Calculated properties

compound; space group; system; theory; remark; result
Cl at the Ru(0001)/Ti(0001) coincidence interface; -; most open Ru site, substitutional, solute density 1 per 1.01 nm², matching ratio 16:13 surface cells, θ = 13.9°, Ti strain of 2.2% and 2.2%; r²SCAN; "not checked against measurements; an idealized interface, with no sites tried inside the Ti; a lower structure may exist; a lower, rearranged form isn't counted"; segregation energy from substitutional solution in bulk ruthenium (negative when the solute is bound) -1.82 eV
hexagonal BN; -; B-site C neighboring a B monovacancy, at the measured lattice, charge -2, atom: B with 4 N at 1.54 to 1.62 Å, 1.6 Å from the defect; PBEsol ΔSCF on r2SCAN geometries; such values missed their lab check, which had only other elements; B 1s core-level shift (CLS) referenced to the ideal bulk crystal -1.67 eV
4H-SiC; -; Si-site Mg neighboring C-site P, on the quasi-cubic site of C and the quasi-cubic site of Si, net spin 2 μB at charge +1 and 1 μB at charge 0; DD-r2SCAN; "the spin is unsure; such values missed their lab check"; "vertical emission energy for radiative electron capture at charge state +1 2.48 eV; vertical optical transition energy for electron ionization at q = 0 3.28 eV; vertical emission energy for radiative hole capture at charge state 0 0.22 eV; vertical hole photoionization energy of the defect in charge state +1 1.03 eV"
gaseous In(NH2)(NHtBu)2; -; name: amidobis(tert-butylamido)indium; ωB97M-V//ωB97X-D3(BJ); -; "N 2p contribution to the orbital from which the electron is removed in vertical ionisation 83 %; C 2p contribution to the orbital from which the electron is removed in vertical ionisation 9 %; r_rms of the orbital vacated on vertical ionisation 1.8 Å"
gas-phase dissociative ionization e⁻ + Ni(vtms)(CO)3 → Ni(vtms)(CO)2⁺ + CO + 2 e⁻; -; vtms: vinyltrimethylsilane; ωB97M-V//ωB97X-D3(BJ); "not checked against measurements; far from the other functionals; the double hybrid and the other functionals disagree"; thermochemical threshold at 0 K 7.63 eV
MgZnO2 (Pmc21) with Sb replacing 12.5% of the Zn atoms, i.e. 2.6×10²¹ Sb atoms per cm³; -; long-range-ordered alloy, q = 0 dopant with periodic images, r2SCAN lattice of the undoped host, site point group m, no SOC; HSE06 on r2SCAN geometries; "not checked against measurements; the host is distorted throughout the cell; another form is close in energy, and other methods may prefer it"; "computed average position of the spin-minority impurity-derived gap band with respect to the valence band top 1.67 eV; computed low-energy edge of the spin-minority impurity band (IB) in the forbidden gap, measured from the VB top 1.33 eV; computed in-gap impurity band (IB) upper edge for minority spin (VBM = 0) 1.76 eV; filling fraction of the minority-spin dopant-induced band in the bandgap 100 %; Sb site-projected character of the minority-spin impurity band (IB) within the bandgap 29 %; combined contribution of the sites adjacent to the Sb dopant to the spin-minority defect band in the gap 59 %"
Si-Si bond cleavage by aqueous HF2⁻ in the Si(OSiH3)(SiH3)2-SiH3 cluster model of silicon beneath its native oxide; -; 1 M etchant, 3 more waters treated explicitly, associative channel; ωB97M-V/C-PCM//B3LYP-D4; "this method missed its lab check; in ωB97M-V/SMD it lies below a neighboring minimum, so is no barrier from that side"; "ΔG(TS2, Si–Si cleavage) vs. separated reactants at 25 °C 73.3 kJ mol⁻¹; G(TS3, 2 H transfers) − ΣG(isolated reactants) at 25 °C 74.9 kJ mol⁻¹"
low-cristobalite SiO2(101) (single-silanol coverage: 4.9 nm⁻²); -; "band of the O-H stretch of weakly hydrogen-bonded OH bonded to Si (the lower in wavenumber of 2 such; one mode per cell) at the reacting site before the step O-H* + BCl3 → O-BCl2* + HCl, cell covering 1.6 square nanometres"; r2SCAN+rVV10; "such values missed their lab check in r2SCAN+rVV10; rough for a hydrogen-bonded group"; anharmonic vibrational frequency in the Morse approximation 3500 cm^-1
VN; P-6m2; In diffusion by exchange with a vacancy, V-site substitutional–vacancy pair, vacancy also on the V site; r²SCAN; "not checked against measurements; a structure wasn't relaxed in its final electronic state; activation energies built on it missed their lab check"; "barrier to migration parallel to the (001) plane 2.53 eV; upper bound on the 3D migration barrier 2.96 eV; highest saddle-point energy for solute jumps, relative to the most stable solute–vacancy pair 1.32 eV"
aminated m-HfO2(001) with 3.8 bridging NH2/nm² and 3.8 bridging OH/nm²; -; "surface Hf atom (bonded to 5 O and N, and to Cl of the adsorbate; 1.3 Å below the adsorbate-free surface's top heavy atom; one of 2 alike) beside intact adsorbed HfCl4, surface concentration Γ = 0.95 nm⁻²"; PBEsol ΔSCF on r2SCAN+rVV10 geometries; "its lab check passed, but had no case like this; the surface is metastable, as it has a lower form; less sure for a transition metal in a compound"; Hf 4f7/2 CLS relative to the substrate component -0.22 eV
Al8SbAs7; F-43m; Al-site Ca, ordered alloy, 16e, As×4 at 2.48 Å on average, atoms exchanged with elemental reservoirs; HSE06; not checked against measurements; "midgap formation energy 0.31 eV; favoured charge state with the Fermi energy at the middle of the band gap -1 e; formation energy at the VBM for charge state 0 1.02 eV; formation energy at the VBM for charge state -1 1.14 eV"
rock-salt MgO with 1 Al for Mg and 1 Li for Mg in 16 formula units; -; lowest arrangement found, stress-free, space group I4/mmm, pseudocubic axes a ≤ b ≤ c; PBEsol; the same calculation in PBEsol on the r2SCAN+rVV10 structure missed its lab check; "electronic dielectric constant along a 3.17; high-frequency dielectric constant along b 3.17; ε∞ (E ∥ c) 3.17"
InP; F-43m; In on P's site at the In core of the 90° Shockley partial, Burgers vector 1/6⟨112⟩, line along ⟨110⟩, glide plane (111), core structure: glide set, with the double-period reconstruction, one defect per 16.7 Å of line; HSE06 on r2SCAN geometries; the same calculation in r2SCAN missed its lab check in Si; "segregation energy to the dislocation with EF at VBM + 0.82 eV, sign chosen so that positive means attraction 1.98 eV; segregation energy to the dislocation with EF at VBM + 1.35 eV, sign chosen so that positive means attraction 1.55 eV"
amorphous Hf2Si2O5N2; -; reaction Hf-N + H2 → Hf-H + H-N of one molecule with one Hf-N bond, at one 2.41 Å bond picked as typical, with the attacked Hf bonded to 5 O and 3 N, and the leaving N to 2 Si and 2 Hf at angles of 90°, 97° and 129° to the bond; rev-vdW-DF2 on r2SCAN+rVV10 geometries; "the same calculation in r2SCAN+rVV10 missed its lab check on reaction energies; a learned potential made the glass; other bonds change too; the search is unsure in glasses with a metal; the attacked bond doesn't fully break; the search may have missed a lower form; the product is barely a minimum"; E(product) − E(empty glass) − E(free molecule) 2.42 eV
B1 PbS; -; S-site N; DD-RSH-CAM + a hydrogenic model with r2SCAN's band mass; "spin-orbit coupling matters here, and is left out; this method missed its lab check"; "acceptor ionization energy (0/−1) 0.00 eV; (0/−1) acceptor level below the conduction band 0.59 eV"
C; Fd-3m; substitutional Be, charge +1, spin 3/2, about Td symmetry, nucleus: C with 3 C at 1.51 Å and 1 Be at 1.70 Å, 1.7 Å from the atom with the most spin, mean of 4 alike; r2SCAN on HSE06 geometries; -; net spin within the atom's Voronoi cell 0.247 electrons
non-crystalline Ga2O3; -; "Ga atom (bonded to 4 O; 3.66 Å from the defect) at an O vacancy (charge +2; the missing O was bonded to 2 Ga; nearest metals Ga at 2.5 Å, Ga at 2.9 Å, Ga at 3.2 Å, Ga at 3.4 Å and Ga at 3.6 Å)"; r²SCAN; "not checked against measurements; a learned potential made the glass; includes a lasting rearrangement of the glass; without the cell's charged background, about 0.2 eV higher per unit of positive charge; with the core hole its sign may differ"; "ΔEB(Ga 1s, initial state) with respect to the pristine-film Ga average 0.16 eV; ΔEB(Ga 1s, initial state) with respect to the same site in the defect-free cell 0.17 eV"
perovskite cell of 8 CaTiO3 units with co-substitution of 1 Ti by In and 1 O by F; -; most favorable arrangement found, cell and ions relaxed, space group P1, pseudo-cubic axes with a ≤ b ≤ c, monodomain fixed-strain response at 0 K; PBEsol; "the same calculation in r2SCAN+rVV10 missed its lab check; functionals disagree on how polar it is; seems to include a switch that may be irreversible; the cell is polar, so this may be a frozen ferroelectric's response; r2SCAN+rVV10 overestimates undoped CaTiO3's permittivity"; "effective k value along b over ±1 MV/cm 172; ΔPb at 1 MV/cm (stiffer polarity) 7.79 μC/cm²; volumetric capacitive energy density at 1 MV cm⁻¹ along b, for the field sign giving the smaller induced polarization 3.31 J/cm³; field-induced polarization at 1 MV/cm along b in the softer sense 22.48 μC/cm²; energy stored per unit volume in a 1 MV/cm field along the softer of the ±b directions 6.95 J/cm³"
acetic acid adsorbed on hydroxylated α-Al2O3(0001), with 5.1 terminal OH and 5.1 bridging OH per nm²; -; 0.73 intact molecules per nm²; r2SCAN+rVV10; a bond of the surface opens; "d_min(O_ads-Al_surf) 1.92 Å; shortest hydrogen-to-acceptor distance, O-H···O, with the H from the adsorbate 1.45 Å; largest Δr(O–H) upon adsorption 0.099 Å; largest Δr(C–O) upon adsorption -0.069 Å; maximum adsorption-induced C–C bond length change -0.013 Å"
the aqueous cleavage of the Si-Ge bond of SiH3-GeH3 (a cluster model of SiGe) by NH2O⁻; -; 3 further explicit waters, etchant at 1 mol/L, associative path; LC-ωPBE-D3(BJ)/SMD//B3LYP-D4; "this method missed its lab check; the change with temperature is unreliable; ωB97M-V's barriers for Ge and SiGe are far above those from measured etch rates"; log10(k_Eyring/s⁻¹) per bond at 80 °C with 1 mol/L etchant 3.1
TaB2; P6/mmm; W diffusion by exchange with a vacancy, Ta-site substitutional–vacancy pair, vacancy also on the Ta site; PBEsol on r2SCAN geometries; "not checked against measurements; activation energies built on it missed their lab check"; "barrier to migration parallel to the (001) plane 5.99 eV; upper bound on the 3D migration barrier 8.59 eV; highest saddle-point energy for solute jumps, relative to the most stable solute–vacancy pair 5.49 eV"
amorphous In-Ga-Zn oxide (In:Ga:Zn = 2:3:1); -; "O atom (bonded to 2 Ga and 2 Zn; 2.75 Å from the defect) at an O vacancy (charge +2; the missing O was bonded to 1 In and 2 Ga; nearest metals Ga at 2.2 Å, In at 2.2 Å, Ga at 2.8 Å, Zn at 3.0 Å and In at 3.1 Å)"; r²SCAN; "such values missed their lab check; a learned potential made the glass"; "¹⁷O C_Q -2.47 MHz; electric field gradient asymmetry parameter 0.50"
the aqueous cleavage of the Si-Si bond of SiF2-Si on an edge of a ten-atom cage cut from silicon and capped with H, as on a (100) face (a cluster model of silicon) by NH2O⁻; -; 3 further explicit waters, etchant at 1 mol/L, associative path; PBE0-D3(BJ)/SMD//B3LYP-D4; "this method missed its lab check; no saddle was found, so a constrained structure stands in for it"; "Gibbs free energy change at 25 °C from the separated reactants to transition state 1 (Si-O bond-forming step) 34.4 kJ mol⁻¹; Gibbs energy of the fourth transition state relative to the separated reactants (Si-Si breaks, 25 °C) -23.2 kJ/mol"
bare Rh(111) substrate; -; ordered monolayer of the phosphonic acid C7H9O3P (R-PO(OH)2 → RPO3H* + ½ H2, R = benzyl), 4.02 × 10¹⁴ molecules/cm², 2 per cell; rev-vdW-DF2; -; "avg. no. of bonds to substrate 2 per molecule; mean molecule–substrate oxygen–rhodium bond distance 2.13 Å"
gas-phase dissociative electron attachment e⁻ + CoCp(chd) → Co(chd)⁻ + Cp; -; chd: 1,3-cyclohexadiene; B2GP-PLYP-D3(BJ)//ωB97X-D3(BJ); "not checked against measurements; the double hybrid and the other functionals disagree; a ground state's spin is unsure"; thermochemical threshold at 0 K 5.28 eV
amorphous GeSe; -; reaction Ge-Se + H2O → Ge-OH + H-Se of one molecule with one Ge-Se bond, at one 2.43 Å bond picked for a low transition state, with the attacked Ge bonded to 2 Se and 2 Ge, and the leaving Se to 2 Ge at an angle of 94° to the bond; r2SCAN+rVV10; "barely checked against measurements; a learned potential made the glass; probably about 0.2 eV too low, to judge by coupled cluster on molecules; the highest of 2 saddles"; "transition state energy ETS (referenced to the free gas and pristine glass) 0.43 eV; ETS − E(lowest state of the molecule beside the bond) 0.68 eV"
ZrSiO4; I41/amd; P on Si's site, net spin 0 μB at charge +1 and 1 μB at charge 0; r2SCAN + one-dimensional multiphonon theory with HSE06 coupling; "one charge is never the lowest (negative U); from an extrapolated curve; near or past the s-wave limit, so it only shows fast capture; such values missed their lab check badly, and real capture can be far faster"; direct NMP electron capture cross section, 300 K, charge state +1 3.7e-14 cm²
wurtzite AlN; P63mc; Si on Al's site next to a vacancy of N, charge +1, spin 1/2, about Cs symmetry, nucleus: N with 1 Si at 1.79 Å and 3 Al at 1.92 to 1.95 Å, 1.79 Å from the atom with the most spin, mean of 2 alike; HSE06; -; Np↑ − Np↓ in the atom's PAW sphere 0.025 electrons
Ru; P63/mmc; ordered Te-for-Ru substitution (1 per 16 Ru sites), electrically neutral P-6m2 cell of Ru15Te, tensile test along [0001], fully relaxed apart from the imposed strain; r²SCAN; run without spin, though a magnetic state lies lower at the highest stress; "elastic strain energy per atom under a tensile strain of 11.2% 193.2 meV/atom; elastic strain energy per atom under a tensile strain of 12.5% 230.1 meV/atom; elastic strain energy per atom under a tensile strain of 15% 294.1 meV/atom"
HfOF2 in the amorphous phase; -; ligand transfer F* + BCl3 → Cl* + BFCl2, which hands Cl to a top Hf atom (originally bonded to 6 F), simulation cell with a 1.39 nm² cross-section parallel to the surface; HSE06-D3(BJ)//r2SCAN+rVV10; "not checked against measurements; one site of one small amorphous model"; "most strongly bound state energy found, relative to the isolated reactants -1.36 eV; reaction energy from the deepest bound state found to the separated products 0.99 eV"
surface reaction H2O2(ads) → OOH(ads) + H(ads) on Cp-covered Mo(110) (2.3 Cp nm⁻²); -; 1.75 nm² of surface per periodic cell; RPBE//rev-vdW-DF2; "only an estimate, as no saddle converged; a reactant or product has no intact minimum; the clean surface's cell may differ in width; the clean surface's value is doubtful"; TS energy shift, covered minus clean surface, gas-referenced -0.14 eV
diamond (Fd-3m) with Sb on 3.12% of the C sites (5.5×10²¹ cm⁻³); -; periodic array of neutral dopants, at the undoped r2SCAN lattice, no spin-orbit coupling; TASK on r2SCAN geometries; not checked against measurements; no. of mobile electrons per dopant atom 1